Calculated properties

MgLa2MnO6 [R-3], (11-20) surface, 11.0 Å film | PBEsol (remark: doubtful: the result may have an error that comes from the set-up or the analysis) | highest spin moment of any atom: 2.444 μ_B
Cs₂AgRhF₆ [Fm3̄m, no. 225], (110) slab, film thickness 9.3 Å | HSE06 | theoretical min. direct gap: 2.887 eV
TiNi₃Al₄ [I4/mmm, no. 139], (100) slab, film thickness 7.7 Å | HSEsol (remark: doubtful: it includes the strain energy of another functional's geometry) | surface energy per unit area: 1.9 J m-2
MoNi₅ [P6̄2m, no. 189], (101̄0) slab, film thickness 7.5 Å | PET-OMat-S (machine-learned potential) | surface energy per unit area: 2.4 J m-2
Ti₆AsPO [Cm, no. 8] | HSE06 (remark: doubtful: it includes the strain energy of another functional's geometry) | E_form: -1.3 eV per atom
Ta₂Co₆B [Fm3̄m, no. 225], (111) slab, film thickness 16.9 Å | PBEsol | surface energy per unit area: 2.9 J m-2
Cu₂NiAlTe₄ [I4̄2m, no. 121] | PET-OMat-S (machine-learned potential) | Debye temperature Θ_D from the average sound velocity: 133.3 K
monoclinic NbTe2 [C2/m], Cd substituting for Nb (site 2 of 2), 1 in 9 | r2SCAN | DOS within ~0.4 eV of E_F: 0.512 states/eV per atom
Zr₆AlAs₂ [P6̄2m, no. 189], (101̄0) slab, film thickness 6.3 Å | HSE06 | vacuum work function: 3.6 eV
Ti₄CrAlN₂ [P6̄m2, no. 187] | r2SCAN | magnetic moment per atom: 0.4 μB per atom
Pb₄O₂SBr₂ [C2/m, no. 12] | mBEEF (remark: doubtful: it includes the strain energy of another functional's geometry) | E_form: -1.1 eV per atom
Ti₅O₂, film, in (001) orientation,, about 8 Å thick, with zirconium in place of the outermost titanium | PBEsol | DOS within ~0.2 eV of E_F: 0.850 states/eV per atom